Calculations on triclinic C10H4N2S6 (P-1) with r2SCAN+rVV10 shifted to the HSE06 gap yield a long-wavelength limit of the optical refractive index n_∞ of 2.18, an ion-clamped dielectric constant of 4.75, a refractive index at 589 nm of 2.18, a long-wavelength Δn of 0.658, a Δn at 589 nm of 0.817 and a photon energy at which the direct absorption coefficient reaches 1 μm⁻¹ of 1.10 eV.

With r2SCAN shifted to the HSE06 gap, we obtain for β-lithium nitride a long-wavelength limit of the optical refractive index n_∞ of 2.13, an ion-clamped dielectric constant of 4.53, a refractive index at 589 nm of 2.24, a long-wavelength Δn of 0.132, a Δn at 589 nm of 0.175 and a photon energy at which the direct absorption coefficient reaches 1 μm⁻¹ of 3.34 eV. Measurements on Li3N (P6/mmm) find a refractive index of 2.12 (at 589 nm).

Calculations on orthorhombic Co2O4Pa (Imma) with r2SCAN+U shifted to the HSE06 gap yield a long-wavelength limit of the optical refractive index n_∞ of 2.65, an ion-clamped dielectric constant of 7.05, a refractive index at 589 nm of 2.43, a long-wavelength Δn of 0.131, a Δn at 589 nm of 0.568 and a photon energy at which the direct absorption coefficient reaches 1 μm⁻¹ of 1.57 eV.

With r2SCAN shifted to the HSE06 gap, we obtain for GdMg2MnH8 (P-3m1) a long-wavelength limit of the optical refractive index n_∞ of 2.40, an ion-clamped dielectric constant of 5.76, a refractive index at 589 nm of 2.60, a long-wavelength Δn of 0.215, a Δn at 589 nm of 0.293 and a photon energy at which the direct absorption coefficient reaches 1 μm⁻¹ of 2.49 eV.

With r2SCAN+U shifted to the HSE06 gap, we obtain for FeVSbO6 (P42nm) a long-wavelength limit of the optical refractive index n_∞ of 2.26, an ion-clamped dielectric constant of 5.10, a refractive index at 589 nm of 2.36, a long-wavelength Δn of 0.099, a Δn at 589 nm of 0.102 and an Abbe number V_d of 16.

Calculations on trigonal AsCl6CsSr (P312) with r2SCAN+rVV10 shifted to the HSE06 gap yield a long-wavelength limit of the optical refractive index n_∞ of 1.78, an ion-clamped dielectric constant of 3.17, a refractive index at 589 nm of 1.84, a long-wavelength Δn of 0.008, a Δn at 589 nm of 0.010 and an Abbe number V_d of 19.

Calculations on tetragonal ordered Mg0.5Hg0.5SiP2 (I-4) with r2SCAN shifted to the HSE06 gap yield a long-wavelength limit of the optical refractive index n_∞ of 3.06, an ion-clamped dielectric constant of 9.39, a refractive index at 589 nm of 3.48, a long-wavelength Δn of 0.061, a Δn at 589 nm of 0.065 and a photon energy at which the direct absorption coefficient reaches 1 μm⁻¹ of 2.41 eV.

With r2SCAN shifted to the HSE06 gap, we obtain for tetragonal barium hafnium sulfide (P4/mbm) a long-wavelength limit of the optical refractive index n_∞ of 2.71, an ion-clamped dielectric constant of 7.34, a refractive index at 589 nm of 3.23, a long-wavelength Δn of 0.000, a Δn at 589 nm of 0.059 and a photon energy at which the direct absorption coefficient reaches 1 μm⁻¹ of 2.00 eV.

Calculations on monoclinic BrI5Li6 (C2/m) with r2SCAN shifted to the HSE06 gap with spin–orbit coupling yield a long-wavelength limit of the optical refractive index n_∞ of 1.99, an ion-clamped dielectric constant of 3.97, a refractive index at 589 nm of 2.05, a long-wavelength Δn of 0.001, a Δn at 589 nm of 0.001 and an Abbe number V_d of 26.

Calculations on tetragonal In2Se4Sr (I422) with r2SCAN+rVV10 shifted to the HSE06 gap yield a long-wavelength limit of the optical refractive index n_∞ of 2.53, an ion-clamped dielectric constant of 6.41, a refractive index at 589 nm of 2.75, a long-wavelength Δn of 0.221, a Δn at 589 nm of 0.291 and a photon energy at which the direct absorption coefficient reaches 1 μm⁻¹ of 2.71 eV.

Calculations on Fr2PoO3 (P-3) with r2SCAN+rVV10 shifted to the HSE06 gap yield a long-wavelength limit of the optical refractive index n_∞ of 1.85, an ion-clamped dielectric constant of 3.42, a refractive index at 589 nm of 1.89, a long-wavelength Δn of 0.074, a Δn at 589 nm of 0.085 and an Abbe number V_d of 27.

With r2SCAN+rVV10 shifted to the HSE06 gap, we obtain for monoclinic Cl7Cs3Pu (Cm) a long-wavelength limit of the optical refractive index n_∞ of 1.71, an ion-clamped dielectric constant of 2.92, a refractive index at 589 nm of 1.76, a long-wavelength Δn of 0.041, a Δn at 589 nm of 0.060 and a photon energy at which the direct absorption coefficient reaches 1 μm⁻¹ of 2.30 eV.

Calculations on CuHgSI (Pna21) with r2SCAN+rVV10 shifted to the HSE06 gap yield a long-wavelength limit of the optical refractive index n_∞ of 2.62, an ion-clamped dielectric constant of 6.85, a refractive index at 589 nm of 2.99, a long-wavelength Δn of 0.202, a Δn at 589 nm of 0.394 and a photon energy at which the direct absorption coefficient reaches 1 μm⁻¹ of 1.87 eV.

Calculations on K2GeOS2 (C2/m) with r2SCAN+rVV10 shifted to the HSE06 gap yield a long-wavelength limit of the optical refractive index n_∞ of 1.83, an ion-clamped dielectric constant of 3.36, a refractive index at 589 nm of 1.88, a long-wavelength Δn of 0.223, a Δn at 589 nm of 0.254 and an Abbe number V_d of 26.

Calculations on orthorhombic AsNb2S10 (P2_12_12) with r2SCAN+rVV10 shifted to the HSE06 gap yield a long-wavelength limit of the optical refractive index n_∞ of 2.49, an ion-clamped dielectric constant of 6.19, a refractive index at 589 nm of 2.79, a long-wavelength Δn of 0.272, a Δn at 589 nm of 0.471 and a photon energy at which the direct absorption coefficient reaches 1 μm⁻¹ of 2.09 eV.

With r2SCAN+U shifted to the HSE06 gap, we obtain for double perovskite CoO6RuY2 a long-wavelength limit of the optical refractive index n_∞ of 2.32, an ion-clamped dielectric constant of 5.39, a refractive index at 589 nm of 2.47, a long-wavelength Δn of 0.057, a Δn at 589 nm of 0.136 and a photon energy at which the direct absorption coefficient reaches 1 μm⁻¹ of 1.96 eV.